Formula & Symmetry & System & Method & Remark & Result \\
\hline
BaPdIn & C2/m & (001) surface, 17.1 Å film & HISS & - & N(E) within ~0.2 eV of E$_{F}$ 0.529 states/eV per atom \\
Ba8La & I4/mmm & (100) surface, 6.3 Å film & GGA-PBEsol & - & N(E) within ~0.2 eV of E$_{F}$ 2.191 states/eV per atom \\
MnPdTe2 & R3m & sheet, 1 layer & r²SCAN+rVV10 & - & N(E) within ~0.2 eV of E$_{F}$ 0.519 states/eV per atom; spin polarisation in the vicinity of the Fermi level 43.27 %; largest single-site spin moment (m$_{max}$) 4.134 Bohr magnetons \\
tetragonal Pt$_{3}$Ag$_{5}$ & P4/mmm & (110) surface plane, 9.9 Å film & BLYP & - & N(E) within ~0.2 eV of E$_{F}$ 0.663 states/eV per atom \\
ScRh3 & Pm-3m & (311) surface, 4.7 Å film & HISS & - & N(E) within ~0.2 eV of E$_{F}$ 0.701 states/eV per atom \\
Y3MnAl3Si2 & P-62m & - & PBEsol+SOC & not the ground state & N(E) within ~0.2 eV of E$_{F}$ 0.574 states/eV per atom; largest single-site spin moment (m$_{max}$) 2.070 Bohr magnetons; maximum absolute site-resolved orbital moment m$_{orb}$ 0.022 Bohr magnetons \\
tetragonal LaYSbO$_{2}$ & I4mm & (100) surface plane, 9.8 Å film & HSE & - & N(E) within ~0.2 eV of E$_{F}$ 0.153 states/eV per atom \\
Hf$_{2}$Ni$_{2}$Ga & - & (101) film, about 12 Å thick (on the ordered crystal's own axes), with Co for the outermost Ni & HSE & - & N(E) within ~0.2 eV of E$_{F}$ 0.468 states/eV per atom \\
orthorhombic Pt$_{4}$Pd$_{3}$ & Immm & (100) surface plane, 4.1 Å film & LDA & - & N(E) within ~0.2 eV of E$_{F}$ 2.650 states/eV per atom \\
monoclinic Y$_{3}$Zn$_{2}$Si$_{4}$ & C2/m & - & vdW-DF2 & - & N(E) within ~0.2 eV of E$_{F}$ 0.324 states/eV per atom \\
monoclinic PtPd$_{3}$Ag$_{2}$ & P2$_{1}$/m & (001) surface plane, 8.4 Å film & vdW-DF-C09 & - & N(E) within ~0.2 eV of E$_{F}$ 1.159 states/eV per atom \\
rhombohedral FeCo$_{2}$Ni & R3m & (11-20) surface plane, 7.4 Å film & HSE & doubtful: the run may have ended in a false, metastable or unconverged electronic or spin state & N(E) within ~0.2 eV of E$_{F}$ 0.189 states/eV per atom; spin polarisation in the vicinity of the Fermi level 13.58 %; largest single-site spin moment (m$_{max}$) 3.354 Bohr magnetons \\
tetragonal ZrMnPt$_{2}$ & I4/mmm & (100) surface plane, 10.0 Å film & GGA-PBEsol & - & N(E) within ~0.2 eV of E$_{F}$ 0.818 states/eV per atom; spin polarisation in the vicinity of the Fermi level -33.52 %; largest single-site spin moment (m$_{max}$) 4.174 Bohr magnetons \\
monoclinic SrCu$_{3}$Ge$_{2}$ & C2/m & (110) surface plane, 11.6 Å film & GGA-PBEsol & - & N(E) within ~0.2 eV of E$_{F}$ 0.475 states/eV per atom \\
LaIrGe2 & - & (001) film, about 9 Å thick, with Cu for the outermost Ir & HSE & - & N(E) within ~0.2 eV of E$_{F}$ 0.369 states/eV per atom \\
orthorhombic ordered Zr$_{0.4}$Ti$_{0.6}$N & Immm & - & r²SCAN & - & N(E) within ~0.2 eV of E$_{F}$ 0.421 states/eV per atom \\